First-principles data

BiPtIr2O6 [#65] | DFT-r2SCAN | E_form: -0.87 eV/atom
Li7CdMn6S7Br7 [#143] | r²SCANh | E_form: -1.43 eV/atom
Re3FeRu2B6 [#187] | DFT-r2SCAN | E_form: -0.29 eV/atom
CaSc5Mn3 [#1] | DFT-r2SCAN | E_form: 0.05 eV/atom
Mg2WSe5 [Pca21] | r²SCAN+rVV10 | E_form: -0.87 eV/atom
Ca3CrO4 [#47] | DFT-r2SCAN | E_form: -2.86 eV/atom
Mn3TiN3 [#10] | DFT-r2SCAN | E_form: -0.91 eV/atom
InSnBSe5 [#143] | r²SCAN+rVV10 | E_form: -0.40 eV/atom
dichromium triselenide (Cr2Se3) [#60] | r²SCAN+rVV10 | E_form: -0.79 eV/atom; vs experiment: Cr2Se3 (phase not stated): formation enthalpy -268 kJ/mol (derived from transport rate data, chemical transport rates)
BiMnO(BO3) [#62] | r²SCAN+U | E_form: -2.04 eV/atom
Ga2Ti5N3 [#166] | DFT-r2SCAN | E_form: -1.44 eV/atom
ZnAlPO [#1] | r²SCAN+rVV10 | E_form: -1.53 eV/atom
ZnPdGa2Te5 [#194] | r²SCAN+rVV10 | E_form: -0.30 eV/atom
U2TiC2 [Pm] | DFT-r2SCAN | E_form: -0.47 eV/atom
Y2CuHfO6 [P21/c] | DFT-r2SCAN | E_form: -3.21 eV/atom
CsRb2In6 [#123] | DFT-r2SCAN | E_form: -0.23 eV/atom